Computed values

Li5PS in P4/mmm; MS0; mean atomic volume: 13.6 Å3/atom
Sn3Pb2Si3 in P3m1, +0.5% biaxial strain in the (10-10) plane; PET-MAD-S 1.6+D3(BJ) (machine-learned potential); mean atomic volume: 30.6 Å3/atom